Simulation summary

| Formula | System | Theory | Remark | Thermodynamically stable charge state across the entire band gap of Si [e] |
|---|---|---|---|---|
| Si on Hf's site near the interface of HfO2 on Si(001) | 3.6 Å into the amorphous HfO2 film, measured from interface 1 (top (001) surface of Si in contact with HfO2), site with 8-fold coordination to O | r2SCAN | one site in one model; shallow levels aren't counted; includes a wider rearrangement of the stack | 0.00 |
| K_i close to the Si(001)–Si4O5N2 boundary | 0.3 Å into the Si from interface 2, bonded to 1 H + 2 N + 6 O at charge +1, bonded to 1 H + 2 N + 2 O + 2 Si at charge -1 | TASK | one site in one model; shallow levels aren't counted; its depth differs with its charge | 1 |
| Si dangling bond (backed by two Si and one O) with added H near the interface of Al-doped HfO2/SiO2 on Si(001) | d = 0.6 Å into Si, interface 1: upper Si(001)/SiO2 | r2SCAN | one site in one model; shallow levels aren't counted; a lower structure may be missing | 0.00 |
| N dangling bond (backed by two Si) with S in place of the N near the interface of Si2N2O on Si(001) | 0.4 Å from interface 1 on the amorphous Si2N2O side | TASK | one site in one model; shallow levels aren't counted | 0.00 |
| O_i close to the Si(110)–SiO2 boundary | 9.3 Å into the Si from interface 1, bonded to 2 Si at charge 0 | HSE06 | one site in one model; shallow levels aren't counted | 0.00 |
| interstitial H near the interfaces of the ZrO2/SiO2 stack on Si(001) | depth 0.7 Å in the amorphous SiO2, from interface 2 (the first interface between SiO2 and ZrO2), 1 O neighbours in charge state +1, 1 Si in charge state -1 | TASK | one site in one model; shallow levels aren't counted; includes a wider rearrangement of the stack; its depth differs with its charge | -1 |
| interstitial O near the interfaces of the Hf0.5Zr0.5O2/SiO2 stack on Si(001) | 1.9 Å into the amorphous Hf0.5Zr0.5O2 from interface 2, the first interface of SiO2 with Hf0.5Zr0.5O2, bonded to 2 Hf + 1 O at charge 0, bonded to 2 Hf + 1 Zr at charge -2 | r2SCAN | one site in one model; shallow levels aren't counted | -2 |